β-Si3N4(0001) with 6.0 NH2 and 6.0 NH per nm², reaction N-SiH2(SiH3)* + NH3 → N-SiH2(NH2)* + SiH4 (co-reactant's ligand exchange; following N-H* + Si3H8 → N-SiH2(SiH3)* + SiH4; the grafted Si is bonded to one NH of the surface), 1.50 nm² cell by r2SCAN+rVV10 -> Hirshfeld net atomic charge of the reacting hydrogen in the activated complex 0.09 e, vacuum-referenced highest occupied level of the reacted slab once any volatile product has desorbed -4.52 eV, slab LUMO energy relative to vacuum after the reaction step (any gaseous product removed) -0.64 eV, reaction-induced change in the cell's outward surface dipole, with any gaseous byproduct removed, relative to the surface before the step 0.08 e Å
AlH(CH3)(ads) on RuAl(100) (Al-term., 1.9 PF3/nm² preadsorbed), 1.07 nm² of surface per periodic cell by rev-vdW-DF2 (remark: this method missed its lab check on clean surfaces) -> formation energy with respect to solid Al and gas-phase CH4 -0.16 eV, change in E_ads with respect to the pristine surface (positive = less strongly bound) -0.36 eV
amorphous phase of In-Ga-Zn-O with 3:2:1 cation stoichiometry, O atom (bonded to 3 In and 1 Ga; 2.40 Å from the defect) at an O vacancy (charge +2; the missing O was bonded to 2 In, 1 Ga and 1 Zn; nearest metals In at 2.3 Å, In at 2.3 Å, Ga at 2.3 Å, Zn at 2.4 Å and Ga at 3.6 Å) by r²SCAN (remark: not checked against measurements; a learned potential made the glass; includes a lasting rearrangement of the glass; without the cell's charged background, about 0.2 eV higher per unit of positive charge; with the core hole its sign may differ) -> O 1s binding energy shift in the initial-state approximation, relative to the O mean in the pristine film 0.56 eV, initial-state O 1s core-level shift (CLS) from the same atom's binding energy in the pristine structure 0.26 eV
gaseous S(OiPr)2, name: diisopropoxosulfur by ωB97X-D3(BJ) -> Hirshfeld partial charge on sulfur 0.12 e, Hirshfeld charge on each isopropoxo ligand -0.06 e